Calculations on a single Sn adatom at a close-packed step of Pt(100) with GGA-PBEsol yield an adsorption energy difference between the foot of the step and the terrace (step minus terrace, negative if the step is favored) of -0.101 eV. Calculations on an isolated Ta adatom at the A step of stepped Cu(111) (square microfacet) with r2SCAN+rVV10 (remark: the adatom is metastable, as it's lower once it enters or rearranges the surface; functionals disagree on its spin) yield an adsorption energy difference between the foot of the step and the terrace (step minus terrace, negative if the step is favored) of -1.203 eV. Calculations on a Fe monomer at a close-packed step on Au(100) with GGA-PBEsol yield an adsorption energy difference between the foot of the step and the terrace (step minus terrace, negative if the step is favored) of -0.161 eV.